- clean (111) surface of copper, reaction [C2H2N3]* + Ru(tmm)(CO)3 → [C2H2N3]Ru(tmm)(CO)2* + CO (Ru(tmm)(CO)3 = tricarbonyl(trimethylenemethane)ruthenium) at a full inhibitor layer of 1,2,4-triazole (bound by triazole → C2H2N3* + ½ H2; 5.4 per nm²), cell footprint 1.48 nm², gas pressure set to 10 Pa: transition-state theory on optB88-vdW//r²SCAN+rVV10 (remark: not checked against measurements; an unconfirmed saddle; with estimated vibrations) log10 of the net rate per site in s⁻¹ at 150 °C, for this reaction in the absence of competing ones -8.1, log10 of the net rate per site in s⁻¹ at 250 °C, for this reaction in the absence of competing ones -6.8, log10 of the net rate per site in s⁻¹ at 350 °C, for this reaction in the absence of competing ones -5.8
- clean (0001) surface of ruthenium, reaction HfCl4 → HfCl3* + Cl* at a full inhibitor layer of 1-hexene (bound by BuCHCH2 → C6H11* + ½ H2; 4.4 per nm²), cell footprint 1.57 nm², gas pressure set to 10 Pa: transition-state theory on r²SCAN+rVV10 (remark: not checked against measurements; from a constrained structure, not a true saddle; the inhibitors move aside, over an unknown barrier; the product can fall back, so it assumes a further step that takes 1 s; the top may be a constrained point on the way into the layer; with estimated vibrations) log10 of the net rate per site in s⁻¹ at 150 °C, for this reaction in the absence of competing ones -8.2, log10 of the net rate per site in s⁻¹ at 250 °C, for this reaction in the absence of competing ones -8.7, log10 of the net rate per site in s⁻¹ at 350 °C, for this reaction in the absence of competing ones -9.4
- amorphous HfO2 film surface with an areal OH density of 6.7/nm², reaction InCp → In* + C5H5* (InCp = (cyclopentadienyl)indium), cell footprint 1.19 nm², gas pressure set to 10 Pa: transition-state theory on HSE06-D3(BJ)//r²SCAN+rVV10 (remark: r2SCAN+rVV10 missed its lab check on sticking probabilities; one patch of a glass that a learned potential made; the product can fall back, so it assumes a further step that takes 1 s; with estimated vibrations) log10 of the net rate per site in s⁻¹ at 150 °C, for this reaction in the absence of competing ones -6.2, log10 of the net rate per site in s⁻¹ at 250 °C, for this reaction in the absence of competing ones -7.5, log10 of the net rate per site in s⁻¹ at 350 °C, for this reaction in the absence of competing ones -8.4, log10 of the net rate per site in s⁻¹ at 450 °C, for this reaction in the absence of competing ones -9.0
- clean NiAl(110), reaction MoCl5 → MoCl4* + Cl* at a full inhibitor layer of butanethiol (bound by BuSH → C4H9S* + ½ H2; 6.5 per nm²), cell footprint 0.92 nm², gas pressure set to 10 Pa: transition-state theory on optB88-vdW//r²SCAN+rVV10 (remark: not checked against measurements; a higher saddle may lie on the way; a surface atom is drawn up, over an unknown barrier; an unconfirmed saddle; the adsorbed precursor is ionized, so this holds only at about one per cell; the inhibitors move aside, over an unknown barrier; the product can fall back, so it assumes a further step that takes 1 s; with estimated vibrations) log10 of the net rate per site in s⁻¹ at 250 °C, for this reaction in the absence of competing ones -16.6, log10 of the net rate per site in s⁻¹ at 400 °C, for this reaction in the absence of competing ones -16.0, log10 of the net rate per site in s⁻¹ at 550 °C, for this reaction in the absence of competing ones -15.6